| Crystal | Space group | Functional | Mean distance from the Ru site to its first shell of neighbours [Å] |
|---|---|---|---|
| Ru3ZrGe2Si2 | Pm | PBEsol | 2.547 |